PBEsol predicts that PtTa4C4 [I4/m, No. 87] has a calculated band gap of 0.00 eV.
r2SCAN predicts that Pd4Lu3Er4 [I4/mmm, No. 139] (remark: 4f moments left out) has a net moment of 0.00 μB/atom.
HSE06 predicts that Li3SnF6 [R-3] has a calculated band gap of 4.36 eV.
r2SCAN predicts that full-Heusler MnFe2Si has an energy of formation of -0.18 eV/atom.
r2SCAN+U+rVV10 gives Co2Ni3BaO10 [C2/m, No. 12] (face: (1 3 -1)) a share of the equilibrium shape on its main form of face of 46 %, a flatness of the equilibrium shape of 2.14 and a share of the equilibrium shape on {13−1} of 0.00 %.
r2SCAN gives Ti12Zn5LiO30(010) surface [Amm2, No. 38] (slab: large) an adsorption energy of F by r2SCAN of 1.40 eV.
r2SCAN gives Nb11TaSi11B [Imm2, No. 44] a net moment of 0.00 μB/atom.
r2SCAN+rVV10 gives Zn8B12O25 [Amm2, No. 38] a net moment of 0.00 μB/atom.
r2SCAN+rVV10 gives GaInCuAgSe4 [I-4, No. 82] a net moment of 0.00 μB/atom.
r2SCAN+U+rVV10 gives CuGa2Ge4O12 [C2] (remark: the magnetic order is undecided) a largest atomic moment of 0.69 μB, a magnetisation of 0.05 T and a lead of parallel spins over the best other order of 0.0 meV per magnetic atom.
HSE06+D3 predicts that ordered Cs0.5Rb0.5InTe2 [I-4, No. 82] has a calculated least direct gap of 1.84 eV, a calculated band gap with spin-orbit coupling of 1.71 eV, a density of 5.07 g/cm³ and an energy above competing phases of 88 meV/atom.
r2SCAN predicts that WZr3N6(110) surface [Ia-3, No. 206] has a surface energy of 1.46 J/m2.
r2SCAN predicts that Sc20KAs16Te8 [P-3m1, No. 164] has a volume of 25.4 Å³/atom.
r2SCAN predicts that Nb21Sc6C26 [Fm-3m, No. 225] has an energy of formation of -0.71 eV/atom.
r2SCAN+rVV10 gives Ra2CdO3 [C2/c] a calculated band gap of 2.10 eV.
r2SCAN+rVV10 predicts that Pb17BiTi6O36 [P1] has a density of 8.11 g/cm³, an energy above competing phases of 85 meV/atom and a cohesive energy of 4.92 eV/atom.
r2SCAN gives NbZrCs3As4 [P212121, No. 19] a net moment of 0.00 μB/atom.
r2SCAN predicts that the (001) surface of Sr2YPaO6 [P21/c] has a surface energy of 1.06 J/m2.
r2SCAN+rVV10 predicts that BeCdAgBS4 [I-4, No. 82] has a net moment of 0.00 μB/atom.
r2SCAN+U predicts that Pb2BaF6 [Pnma, No. 62] has a net moment of 0.00 μB/atom.
r2SCAN predicts that calcium thiosilicate [Fd-3m, No. 227] has a volume of 22.5 Å³/atom.
r2SCAN predicts that the (0001) surface of Sc2Te3 [R-3m] has a surface energy of 0.04 J/m2.
r2SCAN gives Mn2FeB2 [P4/mbm] a bulk modulus of 222 GPa.
HSE06 gives ScGaS3 [P3c1] a calculated least direct gap of 2.25 eV.